HSE06 on r²SCAN geometries predicts that a Zn atom (bonded to 4 O; 3.67 Å from the defect) at an O vacancy holding two H (charge +2; as one H on metal and a hydroxyl; the missing O was bonded to 3 In and 1 Zn; nearest metals In at 2.0 Å, Zn at 2.3 Å, In at 2.4 Å, In at 2.8 Å and Zn at 2.8 Å) in amorphous phase of In-Ga-Zn-O with 2:1:3 cation stoichiometry (remark: such values missed their lab check; a learned potential made the glass; the sign means little, as η is near 1) has a quadrupole coupling C_Q of ⁶⁷Zn of -20.2 MHz. DFT (r2SCAN) gives a Zn atom (bonded to 4 O; to 5 O without the defect; 2.21 Å from the defect) at an O vacancy (charge +2; the missing O was bonded to 1 In and 3 Zn; nearest metals Zn at 1.6 Å, Zn at 2.2 Å, Zn at 2.2 Å, In at 3.2 Å and In at 3.3 Å) in amorphous In-Zn oxide (In:Zn = 1:2) (remark: such values missed their lab check; a learned potential made the glass; includes a lasting rearrangement of the glass) a quadrupole coupling C_Q of ⁶⁷Zn of 16.4 MHz and a field-gradient asymmetry η of 0.78. LAK on r²SCAN geometries predicts that a Zn atom (bonded to 4 O; 2.45 Å from the defect) at an O vacancy holding one H (charge +1; as H on metal; the missing O was bonded to 1 Ga and 3 Zn; nearest metals Ga at 1.8 Å, Zn at 2.3 Å, Zn at 2.4 Å, Zn at 2.5 Å and Zn at 3.6 Å) in Ga-Zn-O in the amorphous phase (Ga:Zn at. ratio 1:2) (remark: such values missed their lab check; a learned potential made the glass) has a quadrupole coupling C_Q of ⁶⁷Zn of 30.0 MHz. HSE06 on r²SCAN geometries gives a Zn atom (bonded to 4 O; 3.55 Å from the defect) at an O vacancy (charge +2; the missing O was bonded to 3 Ga; nearest metals Ga at 1.8 Å, Ga at 1.8 Å, Ga at 2.3 Å, Zn at 3.3 Å and Zn at 3.4 Å) in Ga-Zn-O in the amorphous phase (Ga:Zn at. ratio 1:1) (remark: such values missed their lab check; a learned potential made the glass; includes a lasting rearrangement of the glass) a quadrupole coupling C_Q of ⁶⁷Zn of 21.9 MHz. DFT (r2SCAN) predicts that a Zn atom (bonded to 4 O; to 5 O without the defect; 2.58 Å from the defect) at an O vacancy holding two H (charge +2; as one H on metal and a hydroxyl; the missing O was bonded to 2 In and 2 Zn; nearest metals Zn at 1.9 Å, In at 2.1 Å, Zn at 2.6 Å, In at 3.0 Å and In at 3.6 Å) in In-Zn-O in the amorphous phase (In:Zn at. ratio 1:1) (remark: such values missed their lab check; a learned potential made the glass) has a quadrupole coupling C_Q of ⁶⁷Zn of 18.5 MHz and a field-gradient asymmetry η of 0.67. DFT (r2SCAN) gives a Zn atom (bonded to 4 O; 3.69 Å from the defect) at an O vacancy (charge 0; the missing O was bonded to 1 Ga and 3 Zn; nearest metals Ga at 1.4 Å, Zn at 1.7 Å, Zn at 2.0 Å, Zn at 2.3 Å and Zn at 3.4 Å) in Ga-Zn-O in the amorphous phase (Ga:Zn at. ratio 1:5) (remark: such values missed their lab check; a learned potential made the glass) a quadrupole coupling C_Q of ⁶⁷Zn of 21.6 MHz and a field-gradient asymmetry η of 0.38. LAK on r²SCAN geometries predicts that a Zn atom (bonded to 5 O; 3.43 Å from the defect) at interstitial H (charge -1; as a hydroxyl; nearest metals Zn at 2.4 Å, Zn at 2.6 Å, Zn at 2.7 Å, Zn at 2.9 Å and Zn at 3.0 Å) in In-Zn-O in the amorphous phase (In:Zn at. ratio 1:5) (remark: such values missed their lab check; a learned potential made the glass; it may ionize in a larger cell; metals trap two of the electrons, and in HSE06 such forms are almost never as stable as charge +1) has a quadrupole coupling C_Q of ⁶⁷Zn of 11.3 MHz. HSE06 on r²SCAN geometries predicts that a Zn atom (bonded to 4 O; 3.38 Å from the defect) at an O vacancy (charge +2; the missing O was bonded to 2 In and 1 Ga; nearest metals Ga at 2.0 Å, In at 2.4 Å, In at 2.4 Å, Zn at 3.1 Å and Ga at 3.3 Å) in amorphous phase of In-Ga-Zn-O with 2:1:2 cation stoichiometry (remark: such values missed their lab check; a learned potential made the glass) has a quadrupole coupling C_Q of ⁶⁷Zn of -23.7 MHz.